Task: estimate the DFT (PBEsol) result for wolframite-type ScNbO4 (space group No. 13) (-2% (001) biaxial strain).
Answer: strain-induced change in total energy 9.290 meV atom⁻¹ and ⟨σ_∥⟩ (tension positive) -6.244 GPa

Task: estimate the DFT-LDA result for Zn2AsBr (space group No. 156) ((11-20)-plane biaxial strain: +3%, cell clamped out of plane).
Answer: strain-induced change in total energy 8.946 meV atom⁻¹ and ⟨σ_∥⟩ (tension positive) 2.046 GPa

Task: estimate the Stillinger-Weber (force field) result for a free-standing 2D crystal of ordered WSe1.5Te0.5 (in-plane uniaxial ε = +3%, ⊥ shortest lattice translation, other dimensions kept constant).
Answer: strain-induced change in total energy 10.37 meV atom⁻¹ and 2D uniaxial stress σ (positive in tension) 3.348 N/m

Q: What does RPBE give for CsCl-type RbI (space group Pm-3m) (+2% biaxial strain in the (001) plane)?
A: The strain-induced change in total energy is 2.702 meV atom⁻¹ and the ⟨σ_∥⟩ (tension positive) is 0.415 GPa.

Task: estimate the MACE-MPA-0 (machine-learned potential) result for the lead tin sulfide PbSn4S5 (space group No. 139) (+2% strain along the [001] axis, no transverse cell relaxation).
Answer: strain-induced change in total energy 3.257 meV atom⁻¹ and applied uniaxial stress (σ > 0 for tension) 1.863 GPa

Q: What does SevenNet-l3i5 (machine-learned potential) give for alpha-GaAsO4 (space group No. 152) (-1% (0001) biaxial strain)?
A: The strain-induced change in total energy is 0.537 meV atom⁻¹ and the ⟨σ_∥⟩ (tension positive) is -0.597 GPa.

Q: What does PET-OMat-S (machine-learned potential) give for In4SbBi3 (space group No. 51) (+4.5% [100]/[001] shear strain)?
A: The strain-induced change in total energy is 3.567 meV atom⁻¹ and the shear stress τ is 0.777 GPa.

Q: What does DFT (PBEsol) give for Hg2GeSe4 (space group No. 82) (+1% (100) biaxial strain)?
A: The strain-induced change in total energy is 0.568 meV atom⁻¹ and the ⟨σ_∥⟩ (tension positive) is 0.378 GPa.